{"formula": "FePdNi6", "sg": "P-6m2", "case": "neutral Ni vacancy (site 1 of 2), 24-atom cell", "xc": "PBEsol", "density of states within about 0.4 eV of the Fermi level [states/eV per atom]": 1.206, "spin polarisation near the Fermi level [%]": -60.38, "largest spin moment on one atom [μB]": 2.950}
{"formula": "NbPt2", "sg": "Immm", "case": "Au substituting for Pt, 1 in 18", "xc": "PBEsol", "density of states within about 0.4 eV of the Fermi level [states/eV per atom]": 0.545}